MnPS4 (space group C2/m, No. 12)
functional: r2SCAN+rVV10
first-neighbor distance r(P–S): 2.26 Å
first-neighbor distance r(Mn–S): 2.29 Å

Pd3GeSe (space group Pmc21)
functional: DFT-r2SCAN
volume-specific absorption cross-section σ_abs/V of a small sphere in H₂O (400–700 nm): 18 μm²/μm³
volume-specific absorption cross-section σ_abs/V of a small sphere in H₂O (700–1350 nm): 5.5 μm²/μm³